Compound & Symmetry & System & Functional & Result \\
\hline
K2ThCu2S4 & C2/m & - & DFT (PBEsol) & electron band mass 0.77 m_e \\
LaSc$_{3}$S$_{6}$ & Imm2 & - & r2SCAN meta-GGA & calculated E$_{g}$^dir 1.376 eV \\
PdAu$_{6}$Ga & I4/mmm & - & HSE06 hybrid DFT & volume per atom 16.9 Å³ per atom \\
Li$_{2}$HCl & R$\bar{3}$m & +3% equibiaxial strain in (0001) & vdW-DF-cx & electron band mass 0.50 m_e \\
Mo$_{4}$MnGaSe$_{8}$ & F$\bar{4}$3m & -3% biaxial strain parallel to (111), zero out-of-plane strain & HSE06 hybrid DFT & maximum local spin moment 3.401 μ_B \\
SrPbMo$_{2}$O$_{8}$ & I$\bar{4}$ & -1.6% uniaxial strain parallel to [001] & r2SCAN meta-GGA & E(ε) − E(0) 1.069 meV/atom; stress along the uniaxial loading direction (positive for tension) -1.253 GPa \\
Na$_{2}$La$_{2}$BiCl$_{5}$ & I4/mmm & - & HSE06+D3(BJ) & calculated band-gap energy 0.46 eV \\
OsIn3 & P42/mnm & - & HSE06 hybrid DFT & elastic-constant Debye temperature T$_{D}$ 297.6 K \\
ilmenite-type ZnSnO$_{3}$ & - & -3% uniaxial strain parallel to [0001] & HSE06 hybrid DFT & volume per atom 11.3 Å³ per atom \\
Sn$_{3}$TiTeSe$_{7}$ & Cm & - & DFT-LDA & electronic density of states near the Fermi level (within about 0.4 eV) 0.435 states/eV per atom \\
Zr$_{3}$C & P6$_{3}$22 & - & r2SCAN meta-GGA & enthalpy of formation -0.48 eV per atom \\
Li2IrBr2Cl4 & P-1 & +2% biaxial strain in the (001) plane & r2SCAN+D3(BJ) & cell length a 6.321 Å; unit-cell parameter b 6.409 Å; cell parameter along the c axis 6.670 Å; crystallographic density D$_{x}$ 4.246 g/cm^3; mean nearest-neighbor separation 2.403 Å; shortest Br–neighbor distance in the first coordination shell 2.459 Å \\